Simulation summary

DFT (PBE) run on Zr2TiNbN4 (C2/m) finished: shortest interatomic distance d_min = 2.165 Å
r2SCAN meta-GGA run on monoclinic ordered Hf₀.₅Zr₀.₂₅Ti₀.₂₅N (C2/m, monoclinic) finished: shortest interatomic distance d_min = 2.191 Å
DFT (PBE) run on KMnS2 (C2/c) finished: shortest interatomic distance d_min = 2.182 Å
DFT (PBE) run on monoclinic Ni₃Sn₄ (C2/m, monoclinic) finished: shortest interatomic distance d_min = 2.556 Å